DFT results

Q: What does r2SCAN give for Gd2MoO6 (I-42m)?
A: The formation energy from the elements is -3.12 eV atom⁻¹.

Q: What does TM give for NaAg2PCl6 (R3) (remark: doubtful: it includes the strain energy of another functional's geometry)?
A: The formation energy from the elements is -0.76 eV atom⁻¹.

Q: What does PBEsol give for Hf3Ni3Ge2Si (P-62m)?
A: The formation energy from the elements is -0.80 eV atom⁻¹.

Q: What does TPSS give for TaNiGe (Pnma) (remark: doubtful: it includes the strain energy of another functional's geometry)?
A: The formation energy from the elements is -0.48 eV atom⁻¹.

Task: estimate the HSE06 result for ScHf3C2Te2 (P3m1) (remark: doubtful: it includes the strain energy of another functional's geometry).
Answer: formation energy from the elements -1.00 eV atom⁻¹

Task: estimate the HSE06 result for BaAgPO4 (P-42c).
Answer: formation energy from the elements -2.25 eV atom⁻¹

Q: What does WC give for HfSc2Cu (P4/mmm)?
A: The formation energy from the elements is -0.12 eV atom⁻¹.

Task: estimate the revTPSS result for MgZrNi2Sb2 (R3m) (remark: doubtful: it includes the strain energy of another functional's geometry).
Answer: formation energy from the elements -0.61 eV atom⁻¹

Task: estimate the HSE06 result for LaPtSbO6 (P-31m).
Answer: formation energy from the elements -1.83 eV atom⁻¹

Q: What does r2SCAN give for Li2Sn3GeTe6 (C2/m)?
A: The formation energy from the elements is -0.42 eV atom⁻¹.

Q: What does r²SCAN+D4 give for AsS2 (R-3m) (remark: doubtful: it includes the strain energy of another functional's geometry)?
A: The formation energy from the elements is -0.03 eV atom⁻¹.

Q: What does PBEsol give for Cd4HgZnS6 (P3m1)?
A: The formation energy from the elements is -0.58 eV atom⁻¹.

Task: estimate the PBEsol result for Co3Cu2In (C2/m).
Answer: formation energy from the elements 0.20 eV atom⁻¹

Task: estimate the HSE06 result for HfRu5Si4 (P4/mmm).
Answer: formation energy from the elements -0.82 eV atom⁻¹

Task: estimate the SCAN+rVV10 result for AgTeS2 (Pmn2_1) (remark: doubtful: it includes the strain energy of another functional's geometry).
Answer: formation energy from the elements -0.05 eV atom⁻¹

Task: estimate the HSE06 result for Hf2Ni3Si4 (P-3m1) (remark: doubtful: it includes the strain energy of another functional's geometry).
Answer: formation energy from the elements -0.42 eV atom⁻¹

Task: estimate the SOGGA result for Ni3AuS (Pm-3m).
Answer: formation energy from the elements -0.01 eV atom⁻¹

Task: estimate the r2SCAN result for Mo2WIn3O12 (C2/m).
Answer: formation energy from the elements -2.02 eV atom⁻¹

Q: What does PET-MAD-S 1.6+D3(BJ) (machine-learned potential) give for SnF3Br (Pmmn)?
A: The formation energy from the elements is -2.13 eV atom⁻¹.

Task: estimate the r2SCAN result for Sr2AgSb (Fm-3m).
Answer: formation energy from the elements -0.81 eV atom⁻¹

Task: estimate the PBEsol result for YbAu2 (P6/mmm).
Answer: formation energy from the elements -0.83 eV atom⁻¹

Q: What does mBEEF give for SrGaTaSe5 (C2/c)?
A: The formation energy from the elements is -0.95 eV atom⁻¹.

Task: estimate the PBEsol result for WPt4Ag3 (I4/mmm).
Answer: formation energy from the elements -0.02 eV atom⁻¹

Q: What does r²SCAN-L give for VSe5 (Cmcm) (FM) (remark: doubtful: it includes the strain energy of another functional's geometry)?
A: The formation energy from the elements is -0.37 eV atom⁻¹.